First-principles data

| compound | space group | case | functional | calculated band gap [eV] |
|---|---|---|---|---|
| Mg1 O6 Zn5 | P3̄m1, No. 164 | P = 6 GPa | HSEsol | 3.27 |